Within r2SCAN, interstitial O at the coincidence interface of C54 TiSi2(001) with bcc Ta(110) (area per solute atom 1.18 nm², surface unit cell ratio 6:15, rotation angle 10.7°, Ta strain 1.6% and 0.2%, axis convention a < b < c) (remark: not checked against measurements; an idealized interface, with no sites tried inside the Ta; the conductor would break within itself first) is found to have a ΔE$_{FS}$ of an interstitial solute, bulk TiSi$_{2}$ site to TiSi$_{2}$ fracture surface (negative if bound) of -3.44 eV.

interstitial N at the coincidence interface of C54 TiSi2(001) with Si-terminated 3C-SiC(111) (area per solute 0.59 nm², commensurate at 3:7 surface cells, twist angle of 10.7°, in-plane strains of 1.6% and 1% in SiC, lattice axes labelled a < b < c) was studied in r2SCAN (remark: not checked against measurements; an idealized interface, with no sites tried inside the SiC), where its ΔE$_{FS}$ of an interstitial solute, bulk TiSi$_{2}$ site to TiSi$_{2}$ fracture surface (negative if bound) equals -2.26 eV.

Within r2SCAN, interstitial H at the metastable form of the coincidence interface of C54 TiSi2(001) with N-terminated TiN(111) (area per solute 1.38 nm², commensurate at 7:19 surface cells, twist angle of 4.2°, in-plane strains of -3.1% and -3.6% in TiN, lattice axes labelled a < b < c) (remark: not checked against measurements; an idealized interface, with no sites tried inside the TiN; the clean interface may be only metastable; the fracture surfaces are metastable; the host has moments that may be an artifact; the conductor would break within itself first) is found to have a ΔE$_{FS}$ of an interstitial solute, bulk TiSi$_{2}$ site to TiSi$_{2}$ fracture surface (negative if bound) of -1.66 eV.

interstitial H at the metastable form of the coincidence interface of C54 TiSi2(001) with N-terminated wurtzite AlN(000-1) (area per solute 0.79 nm², commensurate at 4:9 surface cells, twist angle of 0.1°, in-plane strains of 2.5% and 1.9% in AlN, lattice axes labelled a < b < c) was studied in r2SCAN (remark: not checked against measurements; an idealized interface, with no sites tried inside the AlN; the clean interface may be only metastable; the conductor would break within itself first), where its ΔE$_{FS}$ of an interstitial solute, bulk TiSi$_{2}$ site to TiSi$_{2}$ fracture surface (negative if bound) equals -0.95 eV.

interstitial B at the coincidence interface of C54 TiSi2(001) with Ta-terminated WC-type TaN(0001) (one solute atom per 1.38 nm², matched at 7:19 surface cells, rotated by 4.2°, TaN strained by -1.2% and -1.8%, with a the shortest axis and c the longest) was studied in r2SCAN (remark: not checked against measurements; an idealized interface, with no sites tried inside the TaN; the host has moments that may be an artifact; the conductor would break within itself first), where its free surface segregation energy, bulk TiSi$_{2}$ interstitial site → TaN fracture surface (negative when surface-bound) equals -0.57 eV.